{"formula": "Hf₂S", "sg": "P6₃/mmc", "case": "[0001], [112̄0] shear strain component = +2.25%", "xc": "PBEsol", "remark": "doubtful", "density of states within about 0.2 eV of the Fermi energy [states/eV per atom]": 0.459}